Crystal & System & Method & Remark & Result \\
\hline
an interstitial O2 molecule in amorphous Ga-Zn oxide (Ga:Zn = 5:1) & at a site beside a void where it rests at charge 0 as a triplet O2 molecule, with O bonded to no metal, and O bonded to no metal & HSE06 (relaxed in HSE06) & a learned potential made the glass; not checked against measurements, and a related check on crystals missed; one site in one model & effective correlation energy U 0.35 eV \\
dissociation of adsorbed SiHCl$_3$ into SiHCl$_2$* and Cl* on Si-terminated MoSi$_2$(112) (tetragonal phase) bearing 8.1 CO per nm² & slab cell with a surface area of 1.24 nm² & harmonic transition-state theory on optB88-vdW//rev-vdW-DF2 & the same calculation in rev-vdW-DF2 missed its lab check on clean surfaces' barriers; the layer has a lower arrangement that the search missed; the barrier may be too high, as the path starts above the reactants' lowest state; the surface itself rearranges; counts from the reactant's rearranged layer; the top may be too high, as its layer is in a higher form than the reactant's; may include a further rebuilding of the surface; a lower path, on which other bonds change too, may exist; may be too fast, as any rise to the separated fragments isn't counted & log10 of the reaction probability per collision from the gas (300 °C, if the layer doesn't block it) -13.0 \\